First-principles data

compound & system & method & remark & desorption energy (E_des) [eV] \\
\hline
otherwise clean InP(111)A 2×2 surface & reaction H* → H(g) (desorption of a radical) at a surface In atom, with a bare neighbouring P atom, 1.80 nm² surface cell & r2SCAN+rVV10 & not checked against measurements & 1.42 \\